First-principles data

According to RPBE//r2SCAN+rVV10, the reaction O(g) → O(surface) on Ge(100)-(2×1):Cl (one Cl per dimer atom) with 3.1 O per nm² adsorbed (in-plane supercell area: 1.28 nm2) (remark: r2SCAN+rVV10 missed its lab check on metals; a rebuilt layer, which a real surface needn't reach) has an avg. reaction energy, zero to current coverage of -4.70 eV.